With RPBE//r2SCAN+rVV10, we obtain for the reaction Zr(py)2* + 4 F* → Zr vacancy + ZrF4(py)2(g) (py = pyridine) at a top Zr atom (originally bonded to 6 F) on β-ZrF4 (100) surface (periodic surface cell, 1.54 nm² in area) (remark: not checked against measurements; a state may be metastable) an etch product desorption energy of -0.37 eV.
With rev-vdW-DF2//r2SCAN+rVV10, we obtain for the reaction AlCl3* → AlCl3(g) at the added Al atom (originally bonded to 5 F) on α-AlF3(01-12) with one extra AlF3 formula unit (periodic surface cell, 1.92 nm² in area) (remark: not checked against measurements; a state may be metastable) an etch product desorption energy of 2.37 eV.
Calculations on the reaction Al(CO)2* + 3 F* → Al vacancy + AlF3(CO)2(g) at a top Al atom (originally bonded to 2 O and 2 F) on amorphous Al2O3 with 7.2 F per nm² (1.11 nm² cell) with rev-vdW-DF2//r2SCAN+rVV10 (remark: not checked against measurements; a state may be metastable; one patch of a glass that a learned potential made; the surface is metastable, as it has a lower form) yield an etch product desorption energy of 1.37 eV.
With RPBE//r2SCAN+rVV10, we obtain for the reaction Zn(PMe3)* + 2 F* → Zn vacancy + ZnF2(PMe3)(g) at a top Zn atom (originally bonded to 4 F and 1 O) on fluorinated wurtzite ZnO(10-10) with 11.9 F/nm² (periodic surface cell, 1.34 nm² in area) (remark: not checked against measurements; a state may be metastable; the surface is metastable, as it has a lower form) an etch product desorption energy of 0.49 eV.
Calculations on the reaction HfBr* + 3 F* → HfF3Br(g) at the added Hf atom (originally bonded to 6 F) on HfF4(100) with one added HfF4 unit (1.52 nm² cell) with RPBE//r2SCAN+rVV10 (remark: not checked against measurements) yield an etch product desorption energy of -0.28 eV.
Calculations on the reaction HfI* + 3 F* → Hf vacancy + HfF3I(g) at a top Hf atom (originally bonded to already come out onto the surface, 6.3 Å from its site, and has 6 F) on m-HfO2(-111) fluorinated to 18.3 F per nm² (rebuilt surface, 1.31 nm² simulation cell) with rev-vdW-DF2//r2SCAN+rVV10 (remark: not checked against measurements; the surface has many rebuilt forms, and lower ones may exist; the surface is metastable, as it has a lower form) yield an etch product desorption energy of 2.13 eV.
With r2SCAN+rVV10, we obtain for the reaction Zn(hfac)2* → Zn vacancy + Zn(hfac)2(g) at a top Zn atom (originally bonded to 5 F) on ZnF2 (110) (periodic surface cell, 1.65 nm² in area) (remark: not checked against measurements; a state may be metastable; a structure isn't fully relaxed) an etch product desorption energy of 2.84 eV.
With RPBE//r2SCAN+rVV10, we obtain for the reaction Ru(hfac)2* → Ru(hfac)2(g) at the added Ru atom (originally bonded to 3 Ru) on adatom on Ru(0001) (periodic surface cell, 1.57 nm² in area) (remark: not checked against measurements) an etch product desorption energy of 0.22 eV.
Calculations on the reaction In(OCH3)3* + 3 H* (on O) → In vacancy holding 3 H + In(OCH3)3(g) at a top In atom (originally bonded to 5 O) on bare (111) facet of bixbyite-structured In2O3 (periodic surface cell, 1.78 nm² in area) with RPBE//r2SCAN+rVV10 (remark: not checked against measurements; a state may be metastable) yield an etch product desorption energy of 1.91 eV.
Calculations on the reaction Ga(hfac)2* + F* → Ga vacancy + GaF(hfac)2(g) at a top Ga atom (originally bonded to 3 F and 2 O) on fluorinated β-Ga2O3(010), with 11.6 F per nm² (1.37 nm² cell) with ωB97M-V//r2SCAN+rVV10 (remark: not checked against measurements; a state may be metastable; the surface is metastable, as it has a lower form) yield an etch product desorption energy of 4.26 eV.
Calculations on the reaction Zr(acac)* + 3 F* → Zr vacancy + ZrF3(acac)(g) at a top Zr atom (originally bonded to 6 F) on amorphous ZrF4 (a-ZrF4) (periodic surface cell, 1.39 nm² in area) with r2SCAN+rVV10 (remark: not checked against measurements; one site of one small amorphous model) yield an etch product desorption energy of 3.47 eV.
Calculations on the reaction Co(TMEDA)* + 2 Cl* → CoCl2(TMEDA)(g) (TMEDA = tetramethylethylenediamine) at the added Co atom (originally bonded to 4 Cl) on CoCl2(10-14) with one added CoCl2 unit (1.49 nm² cell) with ωB97M-V//r2SCAN+rVV10 (remark: not checked against measurements) yield an etch product desorption energy of 1.88 eV.